DFT results

At the SCAN+rVV10 level, Nb1 Pd1 S4 Se2 Ta1 (space group Cm) shows an E_f of -0.93 eV atom⁻¹.

At the vdW-DF3-opt2 level, As2 Bi1 La3 (space group P-3m1) shows an E_f of -1.40 eV atom⁻¹.

According to PBEsol, Ag2 Au1 In1 (space group I4/mmm) has an E_f of -0.12 eV atom⁻¹.

At the PET-OMat-S (machine-learned potential) level, HfZr5Ga3N3 (space group Cm) shows an E_f of -1.16 eV atom⁻¹.